First-principles data

Q: What does r2SCAN give for H impurity in the Σ17 (410)/[001] symmetrical tilt grain boundary of fcc Cu (ground-state solute position, one solute per 0.79 nm² of boundary)?
A: The shortest H-Cu distance from the solute is 1.77 Å, the Bader charge of the H solute is -0.29 e and the Voronoi volume of the H solute is 7.2 Å³.